Formula, Space group, Case, Method, Remark, Result
Mg₂Rh, P6̄2m, "Li_{Mg} (12-fold site), on 1 of 18 sublattice sites", BEEF-vdW, -, average DOS within approximately ±0.4 eV of the Fermi level 0.354 states/eV per atom
CaMgGa2, P4/mmm, "Pb substituting for Ga, 1 in 16", DFT-PBEsol, -, average DOS within approximately ±0.4 eV of the Fermi level 0.354 states/eV per atom
Cu₁₁Al, P6̄2m, "Au_{Cu} (site 4 of 4), on 1 of 33 sublattice sites", r2SCAN+SOC, doubtful, average DOS within approximately ±0.4 eV of the Fermi level 0.265 states/eV per atom
Nb₃WAl₂C₂, P3m1, "neutral Nᵢ, 32-atom supercell", r2SCAN+rVV10, -, average DOS within approximately ±0.4 eV of the Fermi level 0.361 states/eV per atom
Ta5GaSi2, I4/mcm, "neutral Ga vacancy, 32-atom cell", DFT-HSE06, -, average DOS within approximately ±0.4 eV of the Fermi level 0.310 states/eV per atom
ordered Sn₀.₃₁₂₅Ge₀.₅₆₂₅Si₀.₁₂₅, Cm, "neutral V_{Sn} (site 2 of 5), 48-atom supercell", GAM, -, average DOS within approximately ±0.4 eV of the Fermi level 0.165 states/eV per atom
A15 tungsten, -, "Ag_{W} (14-fold site), 6.25% Ag doping", DFT-HSE06, -, average DOS within approximately ±0.4 eV of the Fermi level 0.370 states/eV per atom
Mg₂YAg, Cmcm, "neutral Ag_{Mg}, 32-atom supercell", DFT-HSE06, -, average DOS within approximately ±0.4 eV of the Fermi level 0.509 states/eV per atom
2H-NbS2, P63/mmc, "F substituting for S, 1 in 16", optB88-vdW, "doubtful: the cells may differ in a second way, such as a distortion that only some of them made, so their differences needn't come from the stated change", average DOS within approximately ±0.4 eV of the Fermi level 0.621 states/eV per atom
ordered AlP₀.₅As₀.₅, R3̄m, "Sb_{As}, 12.5% Sb doping", DFT-PBEsol, -, average DOS within approximately ±0.4 eV of the Fermi level 0.317 states/eV per atom
La₂Rh₃Au, R3̄m, "neutral Rh_{La}, 24-atom supercell", DFT-PBEsol, -, average DOS within approximately ±0.4 eV of the Fermi level 0.720 states/eV per atom
ScNbAs, P4/nmm, "Ti_{Sc}, on 1 of 8 sublattice sites", DFT-HSE06, -, average DOS within approximately ±0.4 eV of the Fermi level 0.382 states/eV per atom
MgRhCo₂C, Pmmm, -, DFT-HSE06, -, average DOS within approximately ±0.4 eV of the Fermi level 0.277 states/eV per atom; spin polarisation in the vicinity of the Fermi level -3.90 %; maximum atom-resolved spin moment 1.810 Bohr magnetons
Fe2Co19Pd9, P31m, close pair, DFT-PBEsol, -, average DOS within approximately ±0.4 eV of the Fermi level 0.982 states/eV per atom; spin polarisation in the vicinity of the Fermi level -59.27 %; net spin magnetisation per cell 40.65 Bohr magnetons; maximum atom-resolved spin moment 2.893 Bohr magnetons; energy change ΔE on forming the pair from isolated defects 0.083 eV
In3BiTe4, I4/mmm, "neutral Bi-on-Te antisite (next to 1 Bi and 5 In), 32-atom cell", DFT-r2SCAN, -, average DOS within approximately ±0.4 eV of the Fermi level 0.434 states/eV per atom
Ca₆Ag₁₆N, Im3̄m, "neutral V_{Ag} (6-fold site), 46-atom supercell", DFT-HSE06, -, average DOS within approximately ±0.4 eV of the Fermi level 0.311 states/eV per atom
NiCu₂Si, Fmmm, -, DFT-PBEsol, -, average DOS within approximately ±0.4 eV of the Fermi level 0.364 states/eV per atom
TaMo₃S₇Te, P3m1, "P_{S} (site 1 of 7), on 1 of 28 sublattice sites", optB88-vdW, -, average DOS within approximately ±0.4 eV of the Fermi level 0.248 states/eV per atom
Ta₉MoNb₂C₆, Cm, closely spaced dopants, DFT-HSE06, -, average DOS within approximately ±0.4 eV of the Fermi level 0.258 states/eV per atom
Hf₈C₄N, R3̄m, -, DFT-r2SCAN, "doubtful: the average over energy may be far from the value at the Fermi level itself, and can even change the other way", average DOS within approximately ±0.4 eV of the Fermi level 0.336 states/eV per atom
rutile vanadium dioxide, -, "F_{O}, on 1 of 16 sublattice sites", DFT-HSE06, -, average DOS within approximately ±0.4 eV of the Fermi level 0.005 states/eV per atom; net spin magnetisation per cell 9 Bohr magnetons; maximum atom-resolved spin moment 1.204 Bohr magnetons
MnAu2Ag, I-4m2, "Pd substituting for Ag, 1 in 9", DFT (LDA), -, average DOS within approximately ±0.4 eV of the Fermi level 0.431 states/eV per atom; spin polarisation in the vicinity of the Fermi level -32.85 %; net spin magnetisation per cell 38.21 Bohr magnetons; maximum atom-resolved spin moment 4.121 Bohr magnetons
Nb₆PdGa, Pm3̄, "In_{Ga}, on 1 of 4 sublattice sites", DFT-r2SCAN, -, average DOS within approximately ±0.4 eV of the Fermi level 1.133 states/eV per atom
Zr2Ta3Ge4, P21/c, "Sc substituting for Ta (14-fold site), 1 in 12", DFT-HSE06, -, average DOS within approximately ±0.4 eV of the Fermi level 0.245 states/eV per atom
primitive tetragonal YRh₄B₄, -, "N_{B}, on 1 of 16 sublattice sites", DFT-r2SCAN, -, average DOS within approximately ±0.4 eV of the Fermi level 0.365 states/eV per atom
Sr₃Ag₂Zn₂P₄, P3̄m1, "As_{P} (3-fold site), on 1 of 12 sublattice sites", DFT-r2SCAN, -, average DOS within approximately ±0.4 eV of the Fermi level 0.070 states/eV per atom
Nb₃Ru₅Co₂Ag₂, Pm, -, DFT-r2SCAN, -, average DOS within approximately ±0.4 eV of the Fermi level 0.707 states/eV per atom; spin polarisation in the vicinity of the Fermi level -14.75 %; maximum atom-resolved spin moment 1.766 Bohr magnetons
ZrGaAl₂, I4/mmm, "neutral V_{Al}, 36-atom supercell", DFT-HSE06, -, average DOS within approximately ±0.4 eV of the Fermi level 0.300 states/eV per atom
ordered Ge₂.₅Si₁.₅C₃, P1, -, DFT-HSE06, -, average DOS within approximately ±0.4 eV of the Fermi level 0.082 states/eV per atom
Ti₂Ir₂In, P4/mbm, "neutral V_{Ir}, 40-atom supercell", DFT-r2SCAN, -, average DOS within approximately ±0.4 eV of the Fermi level 0.619 states/eV per atom
Sc₃Sn₂Si₃, P6̄2m, -, DFT-PBEsol, -, average DOS within approximately ±0.4 eV of the Fermi level 0.406 states/eV per atom
lithium hexachloroiridate(IV), R3̄, "S_{Cl}, 16.7% S doping", DFT-r2SCAN, -, average DOS within approximately ±0.4 eV of the Fermi level 0.056 states/eV per atom; spin polarisation in the vicinity of the Fermi level -47.21 %; net spin magnetisation per cell 2 Bohr magnetons; maximum atom-resolved spin moment 0.727 Bohr magnetons